Simulation summary

[Boltzmann equation in PET-MAD, on a structure that the potential relaxed and DFT didn't] NaBeP (P63/mmc), temperature: 300: average lattice thermal conductivity at 300 K from the Boltzmann transport equation with a machine-learned potential = 17.44 W/(m K), lattice thermal conductivity along the most conductive direction at 300 K from the Boltzmann transport equation with a machine-learned potential = 23.20 W/(m K), Boltzmann-transport lattice thermal conductivity κ_l along the poorest-conducting direction at 300 K from a machine-learned force field = 5.92 W/(m K), max/min LTC anisotropy at 300 K (MLIP-BTE) = 3.92, MLIP-BTE average κ_lat at 300 K with no isotope scattering = 17.44 W/(m K), mean frequency-normalised phonon linewidth at 300 K from MLIP-based Boltzmann transport = 0.9 %
[Boltzmann equation in PET-MAD, on a structure that the potential relaxed and DFT didn't] BaSiS3 (Pnma), temperature: 300: average lattice thermal conductivity at 300 K from the Boltzmann transport equation with a machine-learned potential = 1.43 W/(m K), lattice thermal conductivity along the most conductive direction at 300 K from the Boltzmann transport equation with a machine-learned potential = 2.28 W/(m K), Boltzmann-transport lattice thermal conductivity κ_l along the poorest-conducting direction at 300 K from a machine-learned force field = 0.89 W/(m K), max/min LTC anisotropy at 300 K (MLIP-BTE) = 2.55, MLIP-BTE average κ_lat at 300 K with no isotope scattering = 1.45 W/(m K), mean frequency-normalised phonon linewidth at 300 K from MLIP-based Boltzmann transport = 3.6 %
[Boltzmann equation in PET-MAD, on a structure that the potential relaxed and DFT didn't] Sr₃LaCu₈P₁₅ (C2/c), temperature: 300: average lattice thermal conductivity at 300 K from the Boltzmann transport equation with a machine-learned potential = 0.76 W/(m K), lattice thermal conductivity along the most conductive direction at 300 K from the Boltzmann transport equation with a machine-learned potential = 1.01 W/(m K), Boltzmann-transport lattice thermal conductivity κ_l along the poorest-conducting direction at 300 K from a machine-learned force field = 0.57 W/(m K), max/min LTC anisotropy at 300 K (MLIP-BTE) = 1.78, MLIP-BTE average κ_lat at 300 K with no isotope scattering = 0.76 W/(m K), mean frequency-normalised phonon linewidth at 300 K from MLIP-based Boltzmann transport = 2.3 %
[Boltzmann equation in PET-MAD, on a structure that the potential relaxed and DFT didn't] BaSc₂S₄ (P2/m), temperature: 300: average lattice thermal conductivity at 300 K from the Boltzmann transport equation with a machine-learned potential = 3.94 W/(m K), lattice thermal conductivity along the most conductive direction at 300 K from the Boltzmann transport equation with a machine-learned potential = 5.19 W/(m K), Boltzmann-transport lattice thermal conductivity κ_l along the poorest-conducting direction at 300 K from a machine-learned force field = 2.70 W/(m K), max/min LTC anisotropy at 300 K (MLIP-BTE) = 1.92, MLIP-BTE average κ_lat at 300 K with no isotope scattering = 3.95 W/(m K), mean frequency-normalised phonon linewidth at 300 K from MLIP-based Boltzmann transport = 1.8 %
[Boltzmann equation in PET-MAD, on a structure that the potential relaxed and DFT didn't] YBO3 (C2/c), temperature: 300, grain: 20: average lattice thermal conductivity at 300 K from the Boltzmann transport equation with a machine-learned potential = 6.14 W/(m K), lattice thermal conductivity along the most conductive direction at 300 K from the Boltzmann transport equation with a machine-learned potential = 6.59 W/(m K), Boltzmann-transport lattice thermal conductivity κ_l along the poorest-conducting direction at 300 K from a machine-learned force field = 5.77 W/(m K), max/min LTC anisotropy at 300 K (MLIP-BTE) = 1.14, MLIP-BTE average κ_lat at 300 K with no isotope scattering = 6.16 W/(m K), mean frequency-normalised phonon linewidth at 300 K from MLIP-based Boltzmann transport = 1.7 %
[Boltzmann equation in PET-MAD, on a structure that the potential relaxed and DFT didn't] BaSiTe₃ (Pnma), temperature: 300: average lattice thermal conductivity at 300 K from the Boltzmann transport equation with a machine-learned potential = 0.57 W/(m K), lattice thermal conductivity along the most conductive direction at 300 K from the Boltzmann transport equation with a machine-learned potential = 0.85 W/(m K), Boltzmann-transport lattice thermal conductivity κ_l along the poorest-conducting direction at 300 K from a machine-learned force field = 0.40 W/(m K), max/min LTC anisotropy at 300 K (MLIP-BTE) = 2.14, MLIP-BTE average κ_lat at 300 K with no isotope scattering = 0.59 W/(m K), mean frequency-normalised phonon linewidth at 300 K from MLIP-based Boltzmann transport = 5.9 %
[Boltzmann equation in PET-MAD, on a structure that the potential relaxed and DFT didn't] CsKNaPO₄ (P2₁/m), temperature: 300: average lattice thermal conductivity at 300 K from the Boltzmann transport equation with a machine-learned potential = 1.05 W/(m K), lattice thermal conductivity along the most conductive direction at 300 K from the Boltzmann transport equation with a machine-learned potential = 1.33 W/(m K), Boltzmann-transport lattice thermal conductivity κ_l along the poorest-conducting direction at 300 K from a machine-learned force field = 0.83 W/(m K), max/min LTC anisotropy at 300 K (MLIP-BTE) = 1.59, MLIP-BTE average κ_lat at 300 K with no isotope scattering = 1.05 W/(m K), mean frequency-normalised phonon linewidth at 300 K from MLIP-based Boltzmann transport = 5.9 %
[Boltzmann equation in PET-MAD, on a structure that the potential relaxed and DFT didn't] Rb₂Al₂B₂O₇ (P-31c), temperature: 300: average lattice thermal conductivity at 300 K from the Boltzmann transport equation with a machine-learned potential = 1.36 W/(m K), lattice thermal conductivity along the most conductive direction at 300 K from the Boltzmann transport equation with a machine-learned potential = 1.59 W/(m K), Boltzmann-transport lattice thermal conductivity κ_l along the poorest-conducting direction at 300 K from a machine-learned force field = 0.89 W/(m K), max/min LTC anisotropy at 300 K (MLIP-BTE) = 1.79, MLIP-BTE average κ_lat at 300 K with no isotope scattering = 1.37 W/(m K), mean frequency-normalised phonon linewidth at 300 K from MLIP-based Boltzmann transport = 4.7 %
[Boltzmann equation in PET-MAD, on a structure that the potential relaxed and DFT didn't] BePdS₂ (P4₂/mmc), temperature: 300: average lattice thermal conductivity at 300 K from the Boltzmann transport equation with a machine-learned potential = 45.34 W/(m K), lattice thermal conductivity along the most conductive direction at 300 K from the Boltzmann transport equation with a machine-learned potential = 55.58 W/(m K), Boltzmann-transport lattice thermal conductivity κ_l along the poorest-conducting direction at 300 K from a machine-learned force field = 24.86 W/(m K), max/min LTC anisotropy at 300 K (MLIP-BTE) = 2.24, MLIP-BTE average κ_lat at 300 K with no isotope scattering = 50.38 W/(m K), mean frequency-normalised phonon linewidth at 300 K from MLIP-based Boltzmann transport = 0.5 %
[Boltzmann equation in PET-MAD, on a structure that the potential relaxed and DFT didn't] cadmium selenite (Pnma), temperature: 300: average lattice thermal conductivity at 300 K from the Boltzmann transport equation with a machine-learned potential = 3.70 W/(m K), lattice thermal conductivity along the most conductive direction at 300 K from the Boltzmann transport equation with a machine-learned potential = 4.21 W/(m K), Boltzmann-transport lattice thermal conductivity κ_l along the poorest-conducting direction at 300 K from a machine-learned force field = 3.18 W/(m K), max/min LTC anisotropy at 300 K (MLIP-BTE) = 1.33, MLIP-BTE average κ_lat at 300 K with no isotope scattering = 3.73 W/(m K), mean frequency-normalised phonon linewidth at 300 K from MLIP-based Boltzmann transport = 3.4 %
[Boltzmann equation in PET-MAD, on a structure that the potential relaxed and DFT didn't] BeGa₂O₄ (R-3), temperature: 300: average lattice thermal conductivity at 300 K from the Boltzmann transport equation with a machine-learned potential = 13.20 W/(m K), lattice thermal conductivity along the most conductive direction at 300 K from the Boltzmann transport equation with a machine-learned potential = 18.58 W/(m K), Boltzmann-transport lattice thermal conductivity κ_l along the poorest-conducting direction at 300 K from a machine-learned force field = 10.52 W/(m K), max/min LTC anisotropy at 300 K (MLIP-BTE) = 1.77, MLIP-BTE average κ_lat at 300 K with no isotope scattering = 13.33 W/(m K), mean frequency-normalised phonon linewidth at 300 K from MLIP-based Boltzmann transport = 0.8 %
[Boltzmann equation in PET-MAD, on a structure that the potential relaxed and DFT didn't] Na₃CdSbTe (Pmc2₁), temperature: 300: average lattice thermal conductivity at 300 K from the Boltzmann transport equation with a machine-learned potential = 0.58 W/(m K), lattice thermal conductivity along the most conductive direction at 300 K from the Boltzmann transport equation with a machine-learned potential = 0.71 W/(m K), Boltzmann-transport lattice thermal conductivity κ_l along the poorest-conducting direction at 300 K from a machine-learned force field = 0.50 W/(m K), max/min LTC anisotropy at 300 K (MLIP-BTE) = 1.42, MLIP-BTE average κ_lat at 300 K with no isotope scattering = 0.58 W/(m K), mean frequency-normalised phonon linewidth at 300 K from MLIP-based Boltzmann transport = 5.4 %
[Boltzmann equation in PET-MAD, on a structure that the potential relaxed and DFT didn't] KReO4 (I41/a), temperature: 300: average lattice thermal conductivity at 300 K from the Boltzmann transport equation with a machine-learned potential = 0.89 W/(m K), lattice thermal conductivity along the most conductive direction at 300 K from the Boltzmann transport equation with a machine-learned potential = 0.92 W/(m K), Boltzmann-transport lattice thermal conductivity κ_l along the poorest-conducting direction at 300 K from a machine-learned force field = 0.83 W/(m K), max/min LTC anisotropy at 300 K (MLIP-BTE) = 1.11, MLIP-BTE average κ_lat at 300 K with no isotope scattering = 0.89 W/(m K), mean frequency-normalised phonon linewidth at 300 K from MLIP-based Boltzmann transport = 6.7 %
[Boltzmann equation in PET-MAD, on a structure that the potential relaxed and DFT didn't] ZnBeGeO₄ (Pnma), temperature: 300: average lattice thermal conductivity at 300 K from the Boltzmann transport equation with a machine-learned potential = 7.25 W/(m K), lattice thermal conductivity along the most conductive direction at 300 K from the Boltzmann transport equation with a machine-learned potential = 9.35 W/(m K), Boltzmann-transport lattice thermal conductivity κ_l along the poorest-conducting direction at 300 K from a machine-learned force field = 4.03 W/(m K), max/min LTC anisotropy at 300 K (MLIP-BTE) = 2.32, MLIP-BTE average κ_lat at 300 K with no isotope scattering = 7.38 W/(m K), mean frequency-normalised phonon linewidth at 300 K from MLIP-based Boltzmann transport = 1.7 %
[Boltzmann equation in PET-MAD, on a structure that the potential relaxed and DFT didn't] IrSbS (Pca21), temperature: 300: average lattice thermal conductivity at 300 K from the Boltzmann transport equation with a machine-learned potential = 25.64 W/(m K), lattice thermal conductivity along the most conductive direction at 300 K from the Boltzmann transport equation with a machine-learned potential = 27.18 W/(m K), Boltzmann-transport lattice thermal conductivity κ_l along the poorest-conducting direction at 300 K from a machine-learned force field = 22.67 W/(m K), max/min LTC anisotropy at 300 K (MLIP-BTE) = 1.20, MLIP-BTE average κ_lat at 300 K with no isotope scattering = 26.13 W/(m K), mean frequency-normalised phonon linewidth at 300 K from MLIP-based Boltzmann transport = 0.2 %
[Boltzmann equation in PET-MAD, on a structure that the potential relaxed and DFT didn't] AuTaS₂ (P6₃/mmc), temperature: 300: average lattice thermal conductivity at 300 K from the Boltzmann transport equation with a machine-learned potential = 18.82 W/(m K), lattice thermal conductivity along the most conductive direction at 300 K from the Boltzmann transport equation with a machine-learned potential = 25.58 W/(m K), Boltzmann-transport lattice thermal conductivity κ_l along the poorest-conducting direction at 300 K from a machine-learned force field = 15.43 W/(m K), max/min LTC anisotropy at 300 K (MLIP-BTE) = 1.66, MLIP-BTE average κ_lat at 300 K with no isotope scattering = 18.92 W/(m K), mean frequency-normalised phonon linewidth at 300 K from MLIP-based Boltzmann transport = 3.8 %